Simulation summary

the gas-phase ion-pair formation e⁻ + GaCl2(NH3) → GaCl(NH3)⁺ + Cl⁻ + e⁻ by CCSD(T)//ωB97X-D3(BJ) (remark: not checked against measurements) => thermodynamic threshold energy at 0 K 7.15 eV
the gas-phase dissociative ionization e⁻ + B(OH)3 → B(OH)2 + OH⁺ + 2 e⁻ by B2GP-PLYP-D3(BJ)//ωB97X-D3(BJ) (remark: not checked against measurements) => thermodynamic threshold energy at 0 K 19.16 eV